monoclinic hafnium oxide (P2₁/c), H–O defect pair (Hᵢ–Oᵢ), most stable configuration of each charge state by DD-r2SCAN (remark: not checked against measurements) => algebraically smallest eigenvalue of Pij, the elastic dipole tensor, in the -1 charge state with EF at the valence-band edge (positive if the crystal expands) 3.5 eV, middle eigenvalue of the elastic dipole tensor, charge state -1, EF at the valence band maximum (positive for lattice expansion) 6.3 eV, elastic dipole tensor, max. principal value (q = -1, EF at VBM, > 0 for expansion) 11.8 eV
bare C54-TiSi2(001), C atom (in C2H6N; bonded to 3 H and N; one of 2 alike) of reacted Ta(NMe2)5 (split into C8H24N4Ta (on Si and Ti) and C2H6N (on Ti)), coverage 0.64 per nm² by PBEsol ΔSCF on r2SCAN+rVV10 geometries (remark: not checked against measurements; the thin slab distorts; the surface is metastable, as it has a lower form; other products may be lower) => C 1s binding energy plus the adsorbate-free surface's work function, minus the 1s binding energy of C bonded to 3 H and N in gas-phase Ta(NMe2)5 -1.25 eV
reaction N(CH3)2* + NH3* → HN(CH3)2* + NH2* on Mo/N-terminated β-Mo2N(001) by harmonic transition-state theory on rev-vdW-DF2 (remark: this method missed its lab check on barriers) => log₁₀(k_−1/s⁻¹), reverse step, per site with θ = 1 for each reacting adsorbate, T = 300 °C 11.1
α-cristobalite SiO₂(101) surface with 4.9 single silanol groups per nm², C atom (in C2H6AlO3; bonded to 2 H, O and Al) of the adsorbed product of the step O-AlMe2* + O3 → O-AlMe(CH2-OOOH)* (earlier: AlMe3 monomer binds at O-H and loses Me as CH4), adsorbed at a surface density of 0.61 × 10¹⁴ per cm² by HSE06 ΔSCF on r2SCAN+rVV10 geometries (remark: not checked against measurements; the product may have lower forms) => chemical shift of the carbon 1s binding energy relative to carbon bound to 3 H and Al in vapour-phase trimethylaluminium 1.32 eV
low-density amorphous InGaZnO₄ (5.24 g/cm³), Ga atom (neighbours O at 1.81, 1.83, 1.84 and 1.90 Å; nearest metal Zn at 2.74 Å), undefected host, quenched structure no. 4 by r2SCAN meta-GGA (remark: not checked against measurements; a learned potential made the glass) => Ga 1s XPS binding energy shift (initial-state approximation) referenced to the mean of all Ga sites in the defect-free film -0.31 eV
reaction Ru(Me-amd)2(CO)2* + O* → Ru(Me-amd)(CO)2* + CH3NC(CH3)(O)NCH3* on Ru(10-15), Me-amd: N,N'-dimethylacetamidinate by harmonic transition-state theory on RPBE//rev-vdW-DF2 (remark: a much lower path may exist; only an estimate, as no saddle converged; further bonds break past the saddle) => log10 of the forward rate constant in s⁻¹ at 200 °C, per site at unit coverages -13.6, log10 of the forward rate constant in s⁻¹ at 300 °C, per site at unit coverages -8.7, log10 of the forward rate constant in s⁻¹ at 400 °C, per site at unit coverages -5.2, log₁₀(k_−1/s⁻¹), reverse step, per site with θ = 1 for each reacting adsorbate, T = 300 °C -8.3
HfO₂ on InAs(001) with In termination, Hf atom (bonded to 7 O at 1.98 to 2.21 Å; 5.9 Å into the amorphous HfO2 from the interface) in a stack by PBEsol ΔSCF on HSE06 geometries (remark: atoms' shifts narrowly missed their lab check; one small model of the interface; the frozen core made Hf's shifts 21% too large in test molecules) => ΔBE(Hf 4f) vs. the amorphous HfO₂ interior mean -0.01 eV, initial-state Hf 4f core-level shift with respect to the average line position inside the a-HfO₂ -0.02 eV, final-state term of ΔEB(Hf 4f) relative to the mean line inside the a-HfO₂ 0.01 eV
clean Mo(110) surface, reaction Ru(tmm)(CO)3 → Ru(tmm)(CO)3* (between the inhibitors; Ru(tmm)(CO)3 = tricarbonyl(trimethylenemethane)ruthenium) at a full inhibitor layer of ethanol (bound by EtOH → C2H5O* + ½ H2; 5.9 per nm²), less one molecule per cell,, 10 Pa gas pressure, 1.54 nm² cell by transition-state theory on optB88-vdW//r2SCAN+rVV10 (remark: not checked against measurements; a lower path may exist; from a constrained structure, not a true saddle; the inhibitors move aside, over an unknown barrier; the reference layer relaxed to a lower form; the top may be a constrained point on the way into the layer; with estimated vibrations) => base-10 logarithm of the per-site net rate in s⁻¹ at 150 °C, assuming no competing reactions -11.5, base-10 logarithm of the per-site net rate in s⁻¹ at 250 °C, assuming no competing reactions -9.8, base-10 logarithm of the per-site net rate in s⁻¹ at 350 °C, assuming no competing reactions -8.5
bare NiAl(110), O atom (bonded to C, and to Al of the surface) of intact adsorbed HCOOH, coverage 1.08 per nm² by PBEsol ΔSCF on r2SCAN+rVV10 geometries (remark: its lab check passed, but had no case like this) => Fermi-referenced O 1s XPS binding energy calibrated to a single measured peak 530.80 eV
CoAl (Pm-3m), in tension along [111], other stresses relaxed by r2SCAN meta-GGA (remark: run without spin, though a magnetic state lies lower at the highest stress) => E_strain at tensile strain ε = 15% 192.4 meV atom⁻¹, E_strain at tensile strain ε = 17.5% 243.6 meV atom⁻¹, E_strain at tensile strain ε = 20% 296.3 meV atom⁻¹, E_strain at tensile strain ε = 22.5% 349.7 meV atom⁻¹, E_strain at tensile strain ε = 25% 403.3 meV atom⁻¹, E_strain at tensile strain ε = 27.5% 456.4 meV atom⁻¹
SiO₂-on-silicon system with (111) substrate orientation, O atom (bonded to 2 Si at 1.62 Å with an angle of 148°; 2.5 Å from the defect's centre; 1.0 Å into the amorphous SiO2 from the interface) at interstitial H (charge +1; 0.7 Å into the Si from the interface) in a stack by HSE06 hybrid DFT (remark: one small model of the interface) => q_O (IAO, ground state) -0.89 e
TiN (titanium nitride) (Fm3̄m), suspended (100)-oriented film, 2.33 nm in thickness,, conduction along [001] at 300 K, 11 atomic planes thick by PBEsol on rescaled r2SCAN geometries (remark: not checked against measurements) => ballistic Landauer conductance per width 33.3 G₀/nm, ballistic conductance per unit cross-sectional area 1.12 ×10¹⁵ S/m², ballistic conductance per area normalized to the bulk value 0.985, σ/σ_bulk in the constant relaxation time approximation with τ = τ_bulk 0.925
Si (silicon), Ge–Si defect pair (Ge_Si–Siᵢ), charge -1, spin 1/2, about Cs symmetry, nucleus: Ge with 4 Si at 2.34 to 2.53 Å, part of the defect and with the most spin by r2SCAN on HSE06 geometries (remark: probably depends on the cell's size; sensitive to the k-mesh; the isotropic part lacks core polarization) => isotropic hyperfine coupling A_iso of the ⁷³Ge nucleus -0.33 MHz, uniaxial part (A∥ − A_iso)/2 of the Ge-73 hyperfine tensor -7.07 MHz
alpha-alumina (R3̄c), S interstitial migration, path: the lowest for long-range travel, charge +2 by r2SCAN meta-GGA (remark: a rival form or path lies close; it may have changed its form; not checked against measurements) => diffusion barrier at +2% equibiaxial strain in the (001) plane 2.120 eV
the aqueous cleavage of the Si-N bond of Si(NH2)2-NH in the ring Si(NH2)2NH(SiH2NH) (a cluster model of silicon nitride) by water, 3 further explicit waters, in pure water, associative path by r2SCAN-D4/SMD//B3LYP-D4 (remark: this method missed its lab check; in ωB97M-V/SMD it lies below a neighboring minimum, so is no barrier from that side) => G(TS3, Si-N breaking + H transfer) − G(separated reactants) at 25 °C -36.1 kJ mol⁻¹
the Ni vacancy on Al/Ni-terminated D513 Ni2Al3(01-11), ideal cut, lowest-energy termination by PBEsol + transition-state theory with r2SCAN vibrations (remark: the same calculation in r2SCAN missed its lab check on pure metals' adatoms; this ideal face wouldn't be stable in equilibrium) => log10 D_defect (cm²/s) at 300 °C, ∥ [100] -18.5
loss of one F atom from adsorbed SiF₄ to the W(110) surface, leaving SiF₃* and F* by rev-vdW-DF2 (remark: not checked against measurements) => reaction energy with each species adsorbed separately -0.86 eV
gaseous CH2FCl, name: chlorofluoromethane by CCSD(T)//ωB97X-D3(BJ) (remark: not checked against measurements) => adiabatic electron affinity for forming the anion as weakly bound fragments 0.31 eV
β-Si₃N₄(0001) functionalized with NH₂ at 6.0/nm² and NH at 6.0/nm², band of the antisymmetric Si-N stretch of NH bonded to two Si (one mode per cell) at the reacting site before the step N-H* + Hf(NMe2)4 → N-Hf(NMe2)3* + HNMe2, 1.5 nm² surface cell by r2SCAN+rVV10 => mean length of the bonds involved in the stretch 1.709 Å, axial component of the bond's Cartesian interatomic force constant 20.4 eV/Å²
TiN(001)/a-HfO₂/TiN(001) MIM structure with 5.2 added oxygen atoms per nm², Hf atom (bonded to 5 O at 2.00 to 2.14 Å and 1 F at 2.06 Å; bonded to the added F; 3.1 Å into the amorphous HfO2 from the electrode's outer plane) at interstitial F (2.5 Å into the amorphous HfO2 from the electrode's outer plane) in a stack by PBEsol ΔSCF on r2SCAN geometries (remark: atoms' shifts narrowly missed their lab check; one small model of the interface; the stack has a lower, rebuilt form; includes a wider rearrangement of the stack; atoms move off their sites; the shift's zero is unsure by a few tenths of an eV; the frozen core made Hf's shifts 21% too large in test molecules) => Hf 4f CLS vs. the mean BE 3–5.5 Å from the metal in defect-free a-HfO₂ -0.13 eV, Hf 4f binding energy shift due to initial-state effects, taking as reference the mean line 3 to 5.5 Å from the metal in the defect-free amorphous HfO₂ layer -0.22 eV, final-state relaxation contribution to the Hf 4f BE shift relative to the average for atoms 3 to 5.5 Å from the metal in pristine amorphous HfO₂ 0.09 eV
Sb in place of one Cu atom 2.5 Å below the Cu(110) surface by BEEF-vdW on rescaled rev-vdW-DF2 geometries (remark: the same calculation in rev-vdW-DF2 missed its lab check on pure metals) => energy change on replacing one copper atom with antimony drawn from gaseous SbH₃ less 3/2 H₂, the removed atom going to solid copper -0.66 eV, segregation energy E_seg with respect to the same type of site at a depth of 3.7 Å (negative if this site is favoured) 0.07 eV